Computed values

Calculations on grain boundary diffusion of B along the Σ5 (310)[001] symmetric tilt grain boundary in fcc Cu with RPBE (remark: the same calculation in r2SCAN missed its lab check) yield an E_segr vs the solute in its ground-state site in bulk Cu (<0 = bound) of -1.30 eV.